At the ωB97M-V/SMD//B3LYP-D4 level, the first transition state in the aqueous cleavage of the Si-N bond of Si(OSiH3)3-NHSiH3 (a cluster model of silicon oxynitride) by H2F3⁻ (3 further explicit waters, etchant at 1 mol/L, associative path; at this point: Si-F forms and 2 H transfers) shows a Si-N Wiberg bond order (bond to the leaving group) of 0.80, an intrinsic atomic orbital charge on the central Si of 1.85 e, an intrinsic atomic orbital charge on the leaving N of -1.18 e and a Si-F Wiberg bond order (forming bond) of 0.15.
At the r2SCAN on HSE06 geometries level, a F_O-Y_Zr pair in zirconium silicate (No. 141) (charge +1, spin 1/2, about C1 symmetry, nucleus: Y with 7 O at 2.15 to 2.62 Å and 1 F at 2.34 Å, part of the defect, 2.62 Å from the atom with the most spin) (remark: the isotropic part lacks core polarization) shows an isotropic ⁸⁹Y hyperfine coupling a of 3.10 MHz and an axial ⁸⁹Y hyperfine coupling b (A∥ = a + 2b) of -1.13 MHz.
According to DFT-r2SCAN, a silicon vacancy (V_Si) near the interface of SiO2 with (110)-oriented Si0.75Ge0.25 coherently strained to silicon (in the Si0.75Ge0.25, 6.5 Å away from interface 2, site bonded to 2 germanium and 2 silicon atoms) (remark: one site in one model; shallow levels aren't counted) has a stable charge with the Fermi level at the VBM of Si0.75Ge0.25 of 0.00 e and a stable charge with the Fermi level at the CBM of Si0.75Ge0.25 of -1 e.
According to r2SCAN+rVV10, polar orthorhombic HfO2 (space group 29) with cation-site Na at 6.25% and compensating O vacancies on 4.69% of the O sublattice (fully relaxed, one Hf30Na2O61 SQS, uniform shift-across (SA) switching path through Pbcm, O passing through the cation planes) has a volume per cation site (at the transition state) of 33.00 Å³ and a calculated band gap (at the transition state) of 3.85 eV.
At the BEEF-vdW on rev-vdW-DF2 geometries level, an ordered monolayer of the carboxylic acid C9H18O2 (R-COOH → RCOO* + H*, R = octyl, H* on a surface anion) on clean hexagonal La2O3(0001) slab (Γ = 2.99 molecules nm⁻², 2/cell) (remark: not checked against measurements; includes a rearrangement of the surface) shows a reaction energy per molecule (from the uncoated surface and the gas, negative if favourable) of -2.08 eV.
At the DFT-r2SCAN level, Si replacing Co at the coincidence heterointerface of CoSi(001) in the B20 structure and the N-terminated (111) face of TiN (1 antisite/1.15 nm², 6:15 surface-cell match, twist angle 0°, strain in TiN of 1.5% and -2.4%) (remark: not checked against measurements; an idealized interface, with no sites tried inside the TiN; r2SCAN probably overstates its magnetism; may not be fully relaxed; the host has moments that may be an artifact; the interface was relaxed in a higher electronic state) shows a segregation energy from a substitutional site in bulk CoSi (negative if bound) (most stable site) of -2.70 eV.
According to HSE06 on r2SCAN geometries, a Ga atom (bonded to 4 O; 2.41 Å from the defect) at an O vacancy holding one H (charge -1; as H on metal; the missing O was bonded to 3 Ga; nearest metals Ga at 1.4 Å, Ga at 1.9 Å, Ga at 2.0 Å, Ga at 3.2 Å and Ga at 3.5 Å) in a-In-Ga-O (cation ratio In:Ga = 1:5) (remark: such values missed their lab check; a learned potential made the glass; metals trap two of the electrons, and in HSE06 such forms are almost never as stable as charge +1; the sign means little, as η is near 1) has a quadrupole coupling C_Q of ⁷¹Ga of -13.4 MHz.
At the PBE0-D3(BJ)/SMD//B3LYP-D4 with 12 explicit outer waters level, the aqueous equilibrium [Fe(C2H8N2)(H2O)4]²⁺ ⇌ [Fe(C2H8N2)(OH)(H2O)3]⁺ + H⁺ (ligand, in any protonation state: ethylenediamine) (remark: the same calculation in ωB97M-V/SMD missed its lab check; the method's mean absolute error on like measurements is 2.2 log units) shows a pKa at 25 °C of 7.1.
According to DFT-HSE06, a C_O-V_O pair in alpha-quartz silica (No. 154) (total spin moment of 1 μB in the +1 charge state and 2 μB in the 0 charge state) (remark: the spin is unsure; a lower electronic state was found; such energies were too low in their lab check) has a vertical emission energy if radiative (electron capture at charge +1) of 1.25 eV, a vertical photoionization energy (electron release from charge 0) of 6.31 eV, a vertical emission energy if radiative (hole capture at charge 0) of 1.51 eV and a vertical photoionization energy (hole release from charge +1) of 6.57 eV.
At the r2SCAN-D4/SMD//B3LYP-D4 level, the aqueous cleavage of the Si-N bond of Si(NH2)(OH)2-NH2 (a cluster model of silicon nitride) by HF with H3PO4 (3 further explicit waters, etchant at 1 mol/L, its parts already together, associative path) (remark: this method missed its lab check; the change with temperature is unreliable; ωB97M-V's Si-N barriers are far below those from measured etch rates) shows a log10 of the Eyring rate per bond in s⁻¹ (80 °C, 1 mol/L of preassociated etchant) of 4.5 and a log10 of the Eyring rate per bond in s⁻¹ (160 °C, 1 mol/L of preassociated etchant) of 6.2.
According to DFT-HSE06, a La_Hf center in polar orthorhombic hafnium oxide (No. 29) (charge +2, spin 3/2, about C1 symmetry, nucleus: O with 3 Hf at 2.14 to 2.27 Å and 1 O at 2.29 Å, with the most spin) (remark: a lower, rearranged state exists; the ground state is unsure; the defect's images may have set the spin's place; the electron may be partly the host's own) has a net p spin on the atom (in its PAW sphere) of 0.510 electrons.
At the rev-vdW-DF2 with HSE06 band edges level, a B_O center in magnesium zinc oxide (MgZnO2) (No. 26) (ordered alloy structure, 2a position with a local environment of 2 Mg and 2 Zn at distances averaging 1.98 Å, each μ fixed at its elemental reference value) (remark: an unsure finite-size correction; not checked against measurements) shows a formation energy with Fermi level in mid gap of 4.39 eV and a most stable charge with Fermi level in mid gap of 3 e.
At the B3LYP-D4/C-PCM level, the transition state for anionic OH⁻ cleavage of the Zr-O bond in the ZrO2 model cluster Zr(OH)3-OZr(OH)3, in aqueous solution (no further explicit waters, etchant at 1 mol/L, hydrolysis; at this point: Zr-O breaks) shows a Zr-O distance (bond to the leaving group) of 3.124 Å and a magnitude of the imaginary frequency of 92 cm-1.
At the HSE06 at r2SCAN's lattice level, N on O's site next to Zr on Al's site in α-Al2O3 (R-3c) (charge 0, C1 symmetry) shows a mean distance from N to 2 Al neighbours (for the defect's N) of 1.861 Å.
At the r2SCAN with half a core hole level, an O atom (neighbours Ga at 1.84 Å (which has 4 O), Ga at 2.08 Å (5 O), Ga at 2.18 Å (5 O), In at 2.23 Å (6 O)) in a-In-Ga-O (cation ratio In:Ga = 1:1) (defect-free, melt-quenched sample 8, broadened by 1 eV, energy scale aligned to the experimental peak of ZnO) (remark: such values missed their lab check; a learned potential made the glass) shows an onset of the O K-edge absorption (where the cross-section reaches 0.25 Mb) of 532.04 eV, a centroid of the O K-edge absorption (over 528 to 548 eV) of 539.04 eV, a peak energy of the O K-edge absorption (1st of 3 peaks) of 534.8 eV, a peak energy of the O K-edge absorption (2nd of 3 peaks) of 536.6 eV and a peak energy of the O K-edge absorption (3rd of 3 peaks) of 540.4 eV.
According to G0W0 from r2SCAN + r2SCAN relaxation energies, a H_i center in indium aluminum arsenide (InAl3As4) (No. 215) (ordered alloy) (remark: a lower state may be missing; not converged with the cell's size; not checked against measurements) has a transition level above valence band (+1/-1) of 1.05 eV.